| Crystal | Case | Theory | Remark | Minimum log10 ratio of the uptake rate on Ru(0001) to that on SiOCH at 150 °C | Minimum log10 ratio of the uptake rate on Ru(0001) to that on SiOCH at 250 °C | Minimum log10 ratio of the uptake rate on Ru(0001) to that on SiOCH at 350 °C | Upper bound for the uptake rate on Ru(0001) relative to that on SiOCH, as log10, at 150 °C | Upper bound for the uptake rate on Ru(0001) relative to that on SiOCH, as log10, at 250 °C | Upper bound for the uptake rate on Ru(0001) relative to that on SiOCH, as log10, at 350 °C |
|---|---|---|---|---|---|---|---|---|---|
| bare Ru(0001) vs. methylated a-SiO2 as a SiOCH model (2.8 nm⁻² Si-CH3, 1.4 nm⁻² OH) | initial uptake of (1,3-cyclohexadiene)(p-cymene)ruthenium after the inhibitor aniline (100 Pa; a layer with a one-molecule gap in each cell wherever it stays), partial pressure of the precursor: 10 Pa | transition-state theory on r2SCAN+rVV10 (no better than guessing on published processes) | this method missed its lab check on sticking probabilities; first steps on ideal surfaces, not a film's selectivity; one patch of a glass that a learned potential made; the limits are for a further step that takes 1 s or no time; the slab may have a lower form; this approach missed its lab check on selectivity; uptake on Ru(0001) may be too high; uptake on SiOCH is rough | 8.4 | 8.2 | 8.0 | 13.7 | 15.0 | 15.8 |